{"formula": "Fd-3m silicon host with tellurium impurities at 3.12% occupancy of the Si site (1.5×10²¹ cm⁻³)", "case": "neutral dopants on a regular lattice, r2SCAN cell of the dopant-free crystal, SOC off", "xc": "TASK on r²SCAN geometries", "remark": "the same calculation in HSE06 missed its lab check; the mass is rough, as the band is strongly mixed", "electron optical effective mass [mₑ]": 0.373, "ωp (unscreened) [eV]": 3.38}